Calculated properties

Au2AsPSe8 [C2] by vdW-DF2 (remark: doubtful) → hole effective mass (harmonic mean over directions) 0.588 m0
Zn2Hg2Cd3Te7 [R3m, no. 160] by PBEsol (remark: without LO-TO splitting) → highest optical phonon frequency at Γ 184 cm⁻¹
YLiOS [P4/nmm, no. 129] by PBEsol → shear modulus (VRH average) 40.28 GPa, E_VRH 102.8 GPa, elastic tensor component C11 178.7 GPa, elastic tensor component C12 37.84 GPa, elastic tensor component C13 39.35 GPa
NiRuMo2 [Cmmm, no. 65] by PBEsol → ΔEf 0.02 eV per atom
TaScMg2O6 [R3, no. 146], (0001) plane strained biaxially by -0.75% by PBEsol → lowest zone-center optical phonon frequency (negative if imaginary) 191.4 cm⁻¹, mean electronic dielectric constant ε∞ 4.350, n∞ (orientational average) 2.086, extraordinary minus ordinary refractive index -0.022
PdCoNb4Ti6 [I4/mmm, no. 139], (110) plane strained biaxially by +0.5% by HSE06 → V/N 16.3 Å^3/atom
Cu2YLaO4 [P-3m1, no. 164] by mBEEF (remark: doubtful) → hole effective mass (harmonic mean over directions) 4.578 m0
Sc2SiTe [R-3m, no. 166], (10-10) plane strained biaxially by -1% by v2-sregTM → electronic density of states near the Fermi level (within about 0.2 eV) 0.185 states/eV per atom, ⟨vF⟩ 5.615 10⁵ m/s